First-principles data

F2InV in R-3m was studied in r2SCAN+U+rVV10, where its real dielectric function ε_1(633 nm) equals -7.8 and its imaginary part of the dielectric function at 633 nm equals 1.6.